Calculated properties

At the DFT (r2SCAN) level, Ag$_{4}$Cl$_{3}$F [Pmmn, #59] shows a NN Ag–F separation of 2.27 Å and a NN Ag–Cl separation of 2.43 Å.

At the DFT (r2SCAN) level, PtCrPaO$_{6}$ [P-31c, #163] shows a NN Cr–O separation of 2.01 Å, a NN Pt–O separation of 2.04 Å and a NN Pa–O separation of 2.17 Å.